DFT results

* V2Rh3 [#71]: r2SCAN meta-GGA mean imaginary part of the interband dielectric function from 800 to 2500 nm 43